crystal & space group & method & result \\
\hline
monoclinic Ag$_3$VO$_4$ & - & r2SCAN with spin–orbit coupling & band gap E$_g$ including spin-orbit coupling (r2SCAN) 1.15 eV \\
Sr2ZnIrO6 & P-1 & DFT-r2SCAN & max. atomic-sphere spin moment m$_s$ 1.14 Bohr magnetons \\
Sc$_5$Sn$_2$Sb$_2$ & Cmce, No. 64 & DFT-r2SCAN & C11 146 GPa; C12 45.6 GPa; C13 43.6 GPa; C22 141 GPa; C23 30.3 GPa; C33 139 GPa \\
YbHgF$_4$ & P4/mmm, No. 123 & DFT-r2SCAN & volume-normalised absorption cross-section of a small spherical particle in water over 400–700 nm 2.2 μm²/μm³; volume-normalised absorption cross-section of a small spherical particle in water over 700–1350 nm 15 μm²/μm³ \\
La2SbTe & P4/mmm & r2SCAN+rVV10 & ε$_2$^inter(0.5 eV) 4.0; ε$_2$^inter(0.75 eV) 2.2; ε$_2$^inter(1 eV) 0.92; ε$_2$^inter(1.25 eV) 1.6; ε$_2$^inter(1.5 eV) 2.9; ε$_2$^inter(2 eV) 6.0 \\
TlDyCdCl$_6$ & P$\bar{3}$1c, No. 163 & r2SCAN+rVV10 shifted to the HSE06 gap & RI at 589 nm (polarization ⊥ c) 1.85; n$_c$(589 nm) 1.84 \\
fresnoite-type Ba$_2$TiGe$_2$O$_8$ & P4bm, No. 100 & GW (G₀W₀@r2SCAN) & calculated smallest direct band-gap energy E$_g$,dir 6.39 eV; quasiparticle renormalization factor Z at the VBM 0.77; spectral weight of the quasiparticle peak at the CBM 0.85; calculated E$_g$ (with SOC) 6.29 eV; calculated minimum direct band gap with spin-orbit coupling 6.39 eV \\
Rb$_3$CeP$_2$Se$_8$ & P2$_1$/c, No. 14 & DFT-HSE06 & calculated energy band gap 2.37 eV \\